Computed values

| compound | system | functional | remark | integral formation energy per adsorbate at 0.7 nm⁻², CH4(g)/H2(g) references [eV] | integral formation energy per adsorbate at 4.1 nm⁻², CH4(g)/H2(g) references [eV] | integral formation energy per adsorbate at 6.1 nm⁻², CH4(g)/H2(g) references [eV] | integral formation energy per adsorbate at 8.2 nm⁻², CH4(g)/H2(g) references [eV] |
|---|---|---|---|---|---|---|---|
| adlayer of CH on the Al-terminated (110) surface of D0₂₃-type ZrAl3 | surface cell area 1.47 nm² | r2SCAN+rVV10//rev-vdW-DF2 | not checked against measurements | 1.07 | 1.41 | 1.48 | 1.54 |